Calculated properties

DFT-PBE run on HoCo4Sb12 (Im-3) finished: lattice parameter a = 9.195 Å
DFT (LDA) run on HfNbSi4 (F222) (remark: doubtful: it includes the strain energy of another functional's geometry) finished: ΔHf = -0.6 eV per atom
PBE+U run on NaSrMn₂F₇ (Imma) finished: volume per atom = 15 Å³ per atom
PBE+D3(BJ) run on Ga2B4N5As (P3m1), at 1.5 GPa finished: average DOS within approximately ±0.4 eV of the Fermi level = 0.190 states/eV per atom
DFT-PBEsol run on MoN (P6₃/mmc), -2% biaxial strain in the (0001) plane finished: lattice strain perpendicular to the (0001) planes = 1.074 %
HSE03 run on Cu₂SO₄, freestanding sheet finished: ionisation energy = 6.2 eV
MS2 run on YNi₂Si₂ (I4/mmm) finished: average DOS within approximately ±0.2 eV of the Fermi level = 0.608 states/eV per atom
DFT-PBEsol run on SrCaVO₄ (I4mm) finished: net magnetization = 0.1 μB per atom
DFT-PBEsol run on CsKCl₂ (R3̄m), at 6 GPa finished: lattice parameter a = 4.188 Å, density = 3.539 g/cm^3, average nearest-neighbor distance = 2.996 Å, distance from cesium to the closest atom in its first coordination shell = 3.205 Å, maximum first-shell bond length around cesium = 3.205 Å, ΔV/V0 = -19.69 %
DFT-PBEsol run on Ga₃SbAs₂ (P3m1) finished: C44 = 32.93 GPa, Poisson's ratio (Voigt–Reuss–Hill average) = 0.257, empirical-model Hv = 5.358 GPa, longitudinal acoustic velocity (polycrystalline average) = 4.486 km/s, polycrystalline shear wave velocity = 2.565 km/s, θD from elastic constants = 291.5 K
DFT-PBE run on SrSnTi₂S₆ (P4/mmm) (remark: doubtful) finished: average DOS within approximately ±0.2 eV of the Fermi level = 0.251 states/eV per atom
DFT-PBEsol run on Ca₂RuO₄ (Cmce), +2% biaxial strain in the (001) plane, other dimensions held finished: net magnetization = 0.2 μB per atom